Calculated properties

We ran r2SCAN+rVV10 on Be substituting for Pt in 1T-PtS2 in P-3m1 (1 in 9) and found that its a-axis length is 3.544 Å, its unit-cell parameter c is 4.926 Å and its mean dopant–neighbour distance over the 6 closest atoms is 2.325 Å.